Calculated properties

Q: What does DFT-r2SCAN give for rhombohedral HfWMoC2 (R3m)?
A: The density of states within about 0.2 eV of the Fermi level is 0.651 states/eV per atom.